First-principles data

Q: What does TASK on r²SCAN geometries give for V-doped 4H-SiC (P6₃mc, 1.56% of Si sites substituted, 7.6×10²⁰ cm⁻³) (periodic array of neutral dopants, site beside 4 C (quasi-cubic), at the undoped r2SCAN lattice, site symmetry m, no spin-orbit coupling) (remark: not checked against measurements; another form is close in energy, and other methods may prefer it)?
A: The calculated centre of the lowest majority-spin V d defect level in the gap relative to the valence-band edge is 1.24 eV, the calculated bottom of the lowest majority-spin V d level in the gap (above the valence band edge) is 1.21 eV, the calculated E_top of the lowest majority-spin V d gap level, E − E_VBM is 1.29 eV, the filling of the lowest spin-majority V d state in the bandgap is 100 % and the share on V of the lowest majority-spin V d level in the gap is 82 %.